DFT results

VMg₂Ac₃O₉ [P3̄m1] was studied in r2SCAN, where its m_e* (∥ ab) equals 1.8 m₀ and its electron effective mass along [001] equals 6.4 m₀.
Within r²SCAN shifted to the HSE06 gap + SOC, K₂CsI₃ [Immm] is found to have a refractive index n_a at 589 nm of 1.75, a refractive index along the b axis at 589 nm of 1.76 and a refractive index n_c at 589 nm of 1.76.
CuZnNiF6 [P42nm] was studied in r²SCAN+U, where its mean atomic volume equals 11.2 Å³ per atom.
Within r²SCAN+U, AmFe₂CaO₆ [P2₁] is found to have a magnitude of the spin contribution to the iron magnetic moment in the presence of SOC of 3.88 μB and a magnitude of the spin contribution to the americium magnetic moment in the presence of SOC of 4.45 μB.